crystal & case & method & remark & result \\
\hline
Mo(NH$_{2}$)Cl$_{2}$* dissociation to Mo(NH)Cl$_{2}$* and H* on the Mo/N termination of β-Mo$_{2}$N(001) & - & harmonic transition-state theory on rev-vdW-DF2 & this method missed its lab check on barriers & log10 of the forward rate constant in s⁻¹ (200 °C) -0.8; log10 of the forward rate constant in s⁻¹ (300 °C) 1.8; log10 of the forward rate constant in s⁻¹ (400 °C) 3.6; log10 of the backward rate constant in s⁻¹ (300 °C, per site at unit coverages) -0.3 \\
gas-phase dissociative ionization e⁻ + iPrOH → CH3CHOH + CH3⁺ + 2 e⁻ & parent molecule: isopropanol & r2SCAN-D4//ωB97X-D3(BJ) & - & thermochemical threshold energy at 0 K 13.42 eV \\